First-principles data

Ti2MnIr2AgAl2 in No. 115; DFT-r2SCAN; formation energy: -0.67 eV/atom
TiS2 (titanium(IV) sulfide) in No. 194; r2SCAN+rVV10; formation energy: -1.49 eV/atom [experiment: TiS2 (P-3m1): formation enthalpy = -407.1 kJ/mol (298 K)]
zirconium selenide (ZrSe) in No. 62; DFT-r2SCAN; formation energy: -1.47 eV/atom
Ag2NpBr5 in P1; r2SCAN+rVV10; formation energy: -1.11 eV/atom
NbSBr3 in No. 15; r2SCAN+rVV10; formation energy: -1.02 eV/atom
YIrZn4 in F-43m; DFT-r2SCAN; formation energy: -0.49 eV/atom
Cu-Zn compound Cu5Zn3 in No. 65; DFT-r2SCAN; formation energy: -0.09 eV/atom
manganese iron antimonide (Mn4Fe2Sb3) in No. 115; DFT-r2SCAN; formation energy: -0.10 eV/atom
Rb2In4O7 in P-31m; DFT-r2SCAN; formation energy: -1.77 eV/atom
magnesium palladium telluride (MgPd8Te2) in No. 12; DFT-r2SCAN; formation energy: -0.37 eV/atom
PrHg in Pm-3m; DFT-r2SCAN; formation energy: -0.56 eV/atom
La-Sc-Ag compound LaSc2Ag2 in No. 127; DFT-r2SCAN; formation energy: -0.14 eV/atom
Ca2HfSnO6 in P21/c; DFT-r2SCAN; formation energy: -3.08 eV/atom
K2NaIrH6 in Fm-3m; DFT-r2SCAN; formation energy: -0.46 eV/atom
ErSi in Pnma; DFT-r2SCAN; formation energy: -0.90 eV/atom
sodium strontium neptunium sulfide (Na3SrNp2S6) in No. 12; DFT-r2SCAN; formation energy: -1.91 eV/atom